Computed values

Within r²SCAN, HfCo<sub>4</sub>Ir [F-43m, cubic] is found to have an absorption of a small sphere in water (400 to 700 nm) of 12 μm²/μm³ and an absorption of a small sphere in water (700 to 1350 nm) of 3.8 μm²/μm³.

BeAl<sub>2</sub>SiN<sub>4</sub> [I-42m, tetragonal] was studied in r²SCAN, where its electrons per atom (filled shells, Al 3p) equals 0.8, its band centre from the valence band top (filled shells, Al 3p) equals -2.96 eV, its electrons per atom (filled shells, Si 3p) equals 1.1, its band centre from the valence band top (filled shells, Si 3p) equals -3.74 eV, its electrons per atom (filled shells, N 2p) equals 4.5 and its band centre from the valence band top (filled shells, N 2p) equals -2.40 eV.